According to PET-MAD-S 1.6 (machine-learned potential), BaCuO2 (space group #65) has an atomic volume of 15.3 A^3/atom. At the HSE06 hybrid DFT level, CuSiPS (space group #160) shows an atomic volume of 17.8 A^3/atom.